Simulation summary

formula  symmetry  case  functional  remark  result
amorphous InGaZnO4 (cooled at 3 K/ps)  -  O atom (bonded to 1 In, 1 Ga and 1 Zn; 3.61 Å from the defect) at an O vacancy holding one H (charge +1; as H on metal; the missing O was bonded to 3 In and 1 Zn; nearest metals Zn at 2.0 Å, In at 2.0 Å, In at 2.7 Å, In at 3.1 Å and Ga at 3.3 Å)  HSE06 on r2SCAN geometries  such values missed their lab check; a learned potential made the glass  quadrupole coupling C_Q of ¹⁷O 5.59 MHz
amorphous In-Ga-Zn-O (In:Ga:Zn = 1:3:2)  -  Zn atom (bonded to 5 O; 3.70 Å from the defect) at an O vacancy holding one H (charge +1; as H on metal; the missing O was bonded to 1 In and 2 Ga; nearest metals Ga at 1.9 Å, Ga at 1.9 Å, In at 2.7 Å, Zn at 3.4 Å and In at 3.5 Å)  HSE06 on r2SCAN geometries  such values missed their lab check; a learned potential made the glass  quadrupole coupling C_Q of ⁶⁷Zn -32.0 MHz
rutile O₂Sn  P4₂/mnm  N_{O}–Hᵢ center, charge +1, spin 1/2, about Cs symmetry, nucleus: H with 1 O at 0.98 Å, part of the defect, 3.05 Å from the atom with the most spin  PBEsol on HSE06 geometries  a lower, rearranged state exists  isotropic ¹H hyperfine coupling a 0.66 MHz; axial ¹H hyperfine coupling b (A∥ = a + 2b) 2.27 MHz; net spin on the atom (in its Voronoi cell) 0.000 electrons
trigonal Te  P3121  interstitial Si  HSE  an unsure finite-size correction; a lower state may be missing; spin-orbit coupling matters here, and is left out; a charge may not be stable; this method missed its lab check  transition level above valence band (+2/+1) 0.13 eV; transition level below conduction band (+2/+1) 0.59 eV; transition level above valence band (+1/0) 0.22 eV; transition level below conduction band (+1/0) 0.50 eV; transition level above valence band (0/-2) 0.68 eV; transition level below conduction band (0/-2) 0.05 eV
MoN  Pnma  Si_{N}, element-rich limits at μi = μi(pure element) or where a vacancy formation energy reaches zero, other compounds neglected  optB86b-vdW on r2SCAN geometries  not checked against measurements; the perfect host can distort, which makes this less sure  solution energy (Mo-rich, Si from bulk Si) 3.04 eV; solution energy (N-rich, Si from bulk Si) 4.12 eV
TS of the protolysis SiCl(CH₃)₃(g) + HCl(g) → SiCl₂(CH₃)₂(g) + CH₄(g)  -  singlet pathway  ωB97X-D3(BJ)  -  H-C distance (forming bond) 1.24 Å; H-C Mayer bond order (forming bond) 0.52
an extra Co atom in borosilicate glass with four B to 15 Si  -  charge 0, mean over cells' lowest sites  r²SCAN  not checked against measurements; the glass is a bond-switching model  solution energy (against bulk Co) 3.49 eV; solution energy (against a free Co atom) -1.14 eV
shorted capacitor of wurtzite Al0.67Sc0.33N (0001) on Ti-ended TiN(111) and under Ru(0001)  -  8 cation planes thick, ordered alloy with zigzag chains of the rarer cation, rock-salt TiN and hcp Ru strained to fit the film, abrupt single-domain model, polarized away from the top interface  PBEsol with a finer k-mesh on r2SCAN+rVV10 geometries  the same calculation in HSE06 missed its lab check; the bottom electrode is strained by up to 5.6%  electron barrier (interface that the polarization points away from) 1.32 eV; electron barrier (interface that the polarization points toward) 1.44 eV; hole barrier (interface that the polarization points away from) 1.52 eV; hole barrier (interface that the polarization points toward) 1.40 eV
CHCHCHCHC adsorbed on Ru/Si-terminated CsCl-type RuSi(110)  -  -  rev-vdW-DF2  this method missed its lab check; the surface itself rearranges  formation energy (against CH4(g) and H2(g)) 5.89 eV
AlRu  Pm3̄m  Sᵢ, ground-state configuration, S adjacent to 2 Al and 4 Ru  r²SCAN  rough, from a coarse k-mesh  relaxation volume 20.5 Å³
SnO₂ (P42/mnm) heavily doped with F to 1.7×10²¹ cm⁻³ (3.12% substitution of O)  -  neutral dopants on a regular lattice, r2SCAN cell of the dopant-free crystal, SOC off  HSE06 on r2SCAN geometries  this method missed its lab check  computed change in the band gap (undoped host with as many electrons in jellium) -0.156 eV; rise of the absorption edge (undoped host with as many electrons in jellium) 1.752 eV; optical effective mass (undoped host with as many electrons in jellium) 0.418 m_e; unscreened plasma energy (undoped host with as many electrons in jellium) 2.38 eV
the gas-phase dissociative electron attachment e⁻ + CH2C≡CH → CHCCH + H⁻  -  parent molecule: propargyl radical  PBE0-D3(BJ)//ωB97X-D3(BJ)  not checked against measurements  thermochemical threshold energy at 0 K 3.37 eV
substitutional F on the O site in amorphous Ga-Zn-O (Ga:Zn = 2:1)  -  in place of an O atom that had three Ga neighbors at 1.87, 1.90 and 1.94 Å, Fermi level at the bottom of the conduction band, with 1/2 F₂ and 1/2 O₂ as references  r²SCAN  a learned potential made the glass; not checked against measurements; one site in one model  formation energy (charge +1) 0.50 eV; formation energy (charge -1) 0.78 eV
4H-CSi  P6₃mc  S_{C}, 4H, hex. C lattice site, uncharged  GGA-PBEsol  from a small supercell, whose images affect the defect strongly  distance from S to Si (the 3 nearest Si) 2.17 Å; stretching force constant between S and Si (the 3 nearest Si) 8.9 eV/Å²; distance from S to Si (the 4th nearest Si) 2.41 Å; stretching force constant between S and Si (the 4th nearest Si) 1.9 eV/Å²
pristine Pt(111)  -  C atom (in C10H9Ru; bonded to H, 2 C and Ru; one of 9 alike) of the adsorbed product of the step RuCp2 → C10H9Ru* + H* (RuCp2 dissociates at a C-H bond of a ring), adsorbed at an areal density of 0.94/nm²  r2SCAN on r2SCAN+rVV10 geometries  the program warned about the relaxation's electronic state; the product may have lower forms; a charge-transfer final state, so the main line may lie higher  Bader charge of C (with the core hole, counting its charge) -1.23 e; adsorbate's gain of Bader electrons with the core hole (which overstates the charge transfer) 0.69
gamma-MoNi₃  -  with b the longer of the a and b axes  r2SCAN with spin–orbit coupling + Boltzmann transport  the same calculation in r2SCAN missed its lab check  phonon-limited resistivity at 673 K (along a) 115 μΩ cm; phonon-limited resistivity at 673 K (along b) 24.5 μΩ cm; phonon-limited resistivity at 673 K (along c) 152 μΩ cm; phonon-limited resistivity at 673 K (averaged over directions) 53.4 μΩ cm
monoclinic HfO₂  -  Y_{Hf}, charge +1, spin 1, about C1 symmetry, nucleus: O with 2 Hf at 2.14 to 2.17 Å and 1 Y at 2.36 Å, with the most spin  HSE  a lower, rearranged state exists  principal ¹⁷O hyperfine value (smallest in size) 38.3 MHz; principal ¹⁷O hyperfine value (middle in size) 38.5 MHz; principal ¹⁷O hyperfine value (largest in size) -143 MHz; core-polarization part of the isotropic ¹⁷O hyperfine coupling 51.1 MHz
amorphous SiO2 with 4.1 OH per nm²  -  reaction MoOF4 → MoOF3* + F* (opening one of the surface's Si-O bonds), 1.45 nm² cell  rev-vdW-DF2//r2SCAN+rVV10  r2SCAN+rVV10 missed its lab check on barriers; one patch of a glass that a learned potential made; the slab has a lower form  activation barrier (from the adsorbed state) 0.80 eV; transition-state energy (relative to the separated reactants) -0.06 eV
the aqueous oxidation of the Si-Ge bond of SiH(GeH3)2-GeH3 (a cluster model of SiGe) by H2O2  -  3 further explicit waters, etchant at 1 mol/L, one-step oxidation  LC-ωPBE-D3(BJ)/SMD//B3LYP-D4  this method missed its lab check; ωB97M-V's barriers for Ge and SiGe are far above those from measured etch rates  Gibbs energy barrier at 25 °C (largest rise from the reactants or any minimum reached first) 171.6 kJ/mol; log10 of the Eyring rate per bond in s⁻¹ (25 °C, 1 mol/L of etchant) -17.3
gaseous TiCl3(NC4H8)⁻  -  doublet, anion of: trichloro(pyrrolidino)titanium  ωB97X-D3(BJ)  -  Ti-Cl distance (center to ligand) 2.327 Å; Ti-N distance 1.899 Å; smallest Cl-Ti-Cl angle 110 degrees; largest Cl-Ti-Cl angle 113 degrees; smallest Cl-Ti-N angle 101 degrees; largest Cl-Ti-N angle 110 degrees
Sc/Ta co-substituted rutile TiO₂ (1 Sc and 1 Ta per 16 f.u., each replacing one Ti)  -  lowest arrangement found, stress-free, space group Fmm2, the ideal rutile cell's axes a ≤ b, single domain at 0 K and fixed strain  GGA-PBEsol  the same calculation in r2SCAN+rVV10 missed its lab check; a very soft mode makes the permittivity uncertain along one axis; functionals disagree over twofold along one direction; functionals disagree on how polar it is; the cell is polar, so this may be a frozen ferroelectric's response; undoped rutile TiO2 comes out much too soft  mean static permittivity 550; static permittivity along a 710; static permittivity along b 710; static permittivity along c 248
the reaction Mo(N(CH3)2)2* → Mo(N(CH3)2)* + N(CH3)2* on Mo/N-terminated β-Mo2N(001)  -  -  r2SCAN+rVV10//rev-vdW-DF2  the same calculation in rev-vdW-DF2 missed its lab check; the saddle has no imaginary mode on a rigid slab; an earlier saddle may be higher  activation barrier from the adsorbed reactant 1.11 eV
gas-phase dissociative ionization e⁻ + SiF3(NHMe) → SiF2(NHMe)⁺ + F + 2 e⁻  -  -  CCSD(T)//ωB97X-D3(BJ)  not checked against measurements  thermochemical threshold energy at 0 K 14.32 eV
gas-phase dissociative ionization e⁻ + AlMeF2 → AlMeF + F⁺ + 2 e⁻  -  -  CCSD(T)//ωB97X-D3(BJ)  not checked against measurements  thermochemical threshold energy at 0 K 24.19 eV
Σ11 (332)[1-10] symmetric tilt grain boundary in CsCl-type IrAl  -  -  PBEsol with spin–orbit coupling + Landauer transport  the same calculation in r2SCAN missed its lab check on pure metals' clean boundaries; may not be converged  specific resistance 12.1 fΩ m²; mean electron reflection probability 78.8 %; Landauer conductance per area 0.06509 ×10¹⁵ S/m²
the gas-phase reaction SiH4 → SiH3 + H  -  -  ωB97M-V//PBE0-D3(BJ)  not checked against measurements  reaction enthalpy at 298 K 386.8 kJ/mol
a-GaZnO (Ga:Zn = 1:2)  -  O atom (bonded to 3 Zn; to 4 Zn without the defect; 2.41 Å from the defect) at an O vacancy holding one H (charge +1; as H on metal; the missing O was bonded to 2 Ga and 1 Zn; nearest metals Ga at 1.7 Å, Zn at 2.9 Å, Ga at 3.0 Å, Zn at 3.4 Å and Zn at 3.4 Å)  HSE06 on r2SCAN geometries  such values missed their lab check; a learned potential made the glass  quadrupole coupling C_Q of ¹⁷O 3.36 MHz
fluorine interstitial defect in amorphous In-Ga-Zn oxide of metal composition In:Ga:Zn = 1:1:4  -  site where it relaxes to a fluoride ion in charge state -1, F coordinated to two Zn atoms at 1.93 and 2.15 Å, EF at the CBM, relative to ½F₂  r²SCAN  a learned potential made the glass; not checked against measurements; one site in one model  formation energy (charge -1) -3.09 eV
an extra Ru atom in amorphous silicon oxycarbide with 9% C and no H  -  charge 0, mean over cells' lowest sites  r²SCAN  this method missed its lab check; the glass is a bond-switching model  distance from Ru to its nearest atom 2.05 Å
gas-phase addition of HI to MoO₂Br₂ to form MoO(OH)Br₂I  -  -  transition-state theory with Eckart tunneling on CCSD(T)//ωB97X-D3(BJ)  not checked against measurements; part of the path wasn't followed, so the barrier may be higher; may be far slower at low pressure; its basis overbinds saddles with such heavy atoms, so the barrier is probably too low  log10 of the rate constant in cm³ molecule⁻¹ s⁻¹ (100 °C, high-pressure limit) -23.0; log10 of the rate constant in cm³ molecule⁻¹ s⁻¹ (200 °C, high-pressure limit) -21.1; log10 of the rate constant in cm³ molecule⁻¹ s⁻¹ (300 °C, high-pressure limit) -19.8; log10 of the rate constant in cm³ molecule⁻¹ s⁻¹ (400 °C, high-pressure limit) -18.9
HNMe2 adsorbed on Si0.5Ge0.5(100), with OH on each dimer's Si and H on its Ge, on alternate sides of the row  -  non-dissociative adsorption, θ = 0.82 nm⁻²  HSE06-D3//r2SCAN+rVV10  not checked against measurements; one random arrangement of the alloy  adsorption energy (negative if bound) -0.82 eV
aqueous cleavage of the Si-C bond of SiF-CH2 at a corner of the cage Si4(CH2)6, whose other corners bear H (a cluster model of SiC) by F⁻  -  with 3 extra explicit water molecules and 1 M etchant, via an associative route  LC-ωPBE-D3(BJ)/SMD//B3LYP-D4  this method missed its lab check  Gibbs energy of the reactant complex relative to the separated reactants (25 °C) 37.2 kJ/mol; Gibbs energy of the first transition state relative to the separated reactants (Si-F forms, 25 °C) 107.2 kJ/mol; Gibbs energy of the intermediate relative to the separated reactants (adduct, 25 °C) 103.7 kJ/mol; Gibbs energy of the second transition state relative to the separated reactants (Si-C breaks and 2 H transfers, 25 °C) 187.0 kJ/mol; Gibbs energy of the product complex relative to the separated reactants (25 °C) -10.0 kJ/mol